Calculated properties

formula	space group	method	unit-cell edge length a [angstrom]	c-axis length [angstrom]	density ρ [g/cc]	avg. NN distance r$_{NN}$ [angstrom]	Mg–neighbour distance averaged over the 4 closest atoms [angstrom]
intermetallic Mg$_{4}$RhNi	I422, No. 97	DFT-PBEsol	6.182	5.494	4.094	2.650	2.650